{"compound": "a free-standing (101) film of 6 cation layers cut from anatase (I41/amd) TiO2", "system": "2×1 cell, bare, doped with 2 Ga for Ti and 1 O vacancy per 39 Å² cell, dopants in the middle layers", "method": "LDA on r²SCAN+rVV10 geometries", "remark": "not checked against measurements", "solution energy (taking up β-Ga2O3 and giving off rutile TiO2) [eV per Ga]": 0.931, "abs. change in face-to-face E_vac offset (doped vs. undoped) [eV]": 0.06}
{"compound": "wurtzite GaN", "space_group": "P63mc", "system": "Mn on Ga's site next to Zn on Ga's site, charge -1, spin 2, about Cs symmetry, nucleus: N with 1 Mn at 1.89 Å, 2 Ga at 1.91 Å and 1 Zn at 2.09 Å, 1.89 Å from the atom with the most spin", "method": "DD-PBE0 on HSE06 geometries", "isotropic ¹⁴N hfcc [MHz]": -0.96, "¹⁴N anisotropic hyperfine constant b (A∥ = a + 2b) [MHz]": -1.91, "spin density integrated over the atom's Voronoi cell [electrons]": -0.055}
{"compound": "monoclinic zirconia", "system": "substitutional Pt impurity at the Zr site, net spin 1 μB at charge -1 and 0 μB at charge -2, in a metastable form at charge -2", "method": "HISS", "remark": "one charge is never the lowest (negative U); such values missed their lab check", "Franck–Condon shift d_FC in charge state -1, from the geometry of charge state -2 [eV]": 1.31, "S (q = -1, from the q = -2 geometry)": 31, "accepting-mode phonon energy ħΩ for charge state -1, along the -1/-2 configuration coordinate [meV]": 38, "Franck–Condon shift d_FC in charge state -2, from the geometry of charge state -1 [eV]": 1.29, "S (q = -2, from the q = -1 geometry)": 35, "accepting-mode phonon energy ħΩ for charge state -2, along the -1/-2 configuration coordinate [meV]": 32}
{"compound": "reaction CHCHC* → CHC* + CH* on Al-terminated D0₂₃-ZrAl₃(110)", "method": "optB88-vdW//rev-vdW-DF2", "remark": "not checked against measurements", "reaction energy with each species adsorbed separately [eV]": 0.48}
{"compound": "the gas-phase ligand exchange Cu(dmap)2 + Al(CH3)2Cl → Cu(dmap)Cl + Al(dmap)(CH3)2", "system": "dmap: 1-dimethylamino-2-propoxide", "method": "ωB97M-V//ωB97X-D3(BJ)", "remark": "not checked against measurements; the saddle lies below the separated products", "H(TS) − H(separated reactants) at 298 K on the doublet (S = 1/2) surface [kJ mol⁻¹]": -98.6}
{"compound": "gas-phase reaction Mo(cyclo[CH2CHCHCHCHCHCH])(CO)2 + Si(OH)(OSiH3)3 → MoH(OSi(OSiH3)3)(cyclo[CH2CHCHCHCHCHCH])(CO)2", "system": "second reactant: a molecular model of a lone silanol; surface modeled: silica", "method": "PBE0-D3(BJ)//ωB97X-D3(BJ)", "remark": "not checked against measurements", "enthalpy barrier at 298 K with respect to the free reactants on the singlet potential energy surface [kJ mol⁻¹]": -18.4}
{"compound": "initially bare tetragonal SrTiO3(001), SrO-ended, after replacing 9.9 O per nm² by 2 F each", "system": "1.21 nm² cell", "method": "r²SCAN+rVV10", "remark": "a rebuilt layer, which a real surface needn't reach", "number of back bonds broken in the simulation cell": 24}
{"compound": "Cu substituting for Si at the coincidence interface of Si-terminated NiSi2(111) with Ti-terminated TiN(111)", "system": "one solute atom per 0.88 nm², matched at 7:12 surface cells, rotated by 10.9°, TiN strained by -2.8% and -2.8%", "method": "RPBE", "remark": "the same calculation in r2SCAN missed its lab check; an idealized interface, with no sites tried inside the TiN; the conductor would break within itself first", "change in ideal work of separation per segregant atom, Rice-Wang thermodynamic model, segregant on the NiSi₂ fracture surface (negative if embrittling) [eV]": 0.05}
{"compound": "polar orthorhombic Hf₀.₅Zr₀.₅O₂ (space group Pca2_1) with 6.25% of the cations replaced by La and 6.25% by Ta", "system": "(001) film at +2% biaxial strain, one quasi-random Hf14Zr14La2Ta2O64 cell, single domain, axis 1 the long one and 3 along the polarization as counted from fluorite", "method": "r²SCAN+rVV10", "remark": "not checked against measurements", "piezoelectric coefficient e33 [C/m2]": -2.50, "piezoelectric coefficient e31 [C/m2]": -3.89, "piezoelectric coefficient e32 [C/m2]": -2.31, "piezoelectric coefficient e15 [C/m2]": -0.67, "piezoelectric coefficient e24 [C/m2]": 0.38}
{"compound": "w-aluminum nitride", "system": "substitutional Ti impurity at the Al site, charge -1, spin 1, about C3v symmetry, nucleus: Al with 4 N at 1.83 to 1.90 Å, 3.15 Å from the atom with the most spin, mean of 6 alike", "method": "hybrid DFT (HSE06)", "remark": "the isotropic part lacks core polarization", "principal ²⁷Al hyperfine coupling of smallest magnitude [MHz]": 7.28, "intermediate-magnitude principal value of the ²⁷Al hyperfine tensor [MHz]": 7.96, "largest-magnitude principal value of the ²⁷Al hyperfine tensor [MHz]": 9.60}
{"compound": "hydroxylated (11̄02) surface of α-Al₂O₃ at OH coverages of 4.1 nm⁻² (terminal) and 4.1 nm⁻² (bridging)", "system": "band of the O-H stretch of OH bonded to Al and Hf (the lower in wavenumber of 2 such; one mode per cell) at the reacting site after the step O-H* + HfCl4 → O-HfCl3* + HCl, 1.2 nm² cell", "method": "DFT (PBEsol)", "remark": "not checked against measurements; the product may have lower forms", "out-of-plane IR intensity per cell [km/mol]": 0.4}
{"compound": "OH-terminated α-cristobalite SiO₂(101) with 4.9 OH nm⁻² as single silanols", "system": "reaction Ge-O-H* + Sn(NMe2)4 → Ge-O-Sn(NMe2)3* + HNMe2 (next cycle's ligand exchange; following O-H* + GeCl4 → O-GeCl3* + HCl and then O-GeCl3* + H2O → O-GeCl2(OH)* + HCl and then O-GeCl2(OH)* + H2O → O-GeCl(OH)2* + HCl and then O-GeCl(OH)2* + H2O → O-Ge(OH)3* + HCl; the grafted Ge is bonded to one O of the surface), 1.63 nm² cell", "method": "r²SCAN+rVV10", "new Sn-O bond length in the product [Å]": 1.96}